| Crystal | Symmetry | Case | Functional | Remark | CBM depth below vacuum [eV] | lab value |
|---|---|---|---|---|---|---|
| AgBP<sub>2</sub>S<sub>6</sub> | #5 | 2D sheet, 3L | rVV10 | - | 4.7 | - |
| chalcopyrite copper gallium ditelluride | - | (110) face, film 6.4 angstroms in thickness | r2SCAN | - | 4.6 | - |
| Ge<sub>2</sub>TeSe | #26 | 2D sheet, 1L nanosheet | PBE0@PBE | - | 3.0 | - |
| tetragonal SiS2 | I-42d | (110) surface, 17.1 Å film | LDA | - | 4.6 | - |
| BiSbS3 | Cm | sheet, 3 layers | LDA | doubtful | 5.8 | - |
| w-boron nitride | #186 | (11-20) face, film 6.4 angstroms in thickness | PBEsol | - | 3.0 | BN (cubic, F-43m): electron affinity = -0.3 eV |
| La2O2Se | P-3m1 | (11-20) surface, 4.0 Å film | HSE06@PBE | - | 1.5 | - |
| Al2SeS | - | neutral Se vacancy in a sheet, 36-atom cell | HSE06 | doubtful | 4.0 | - |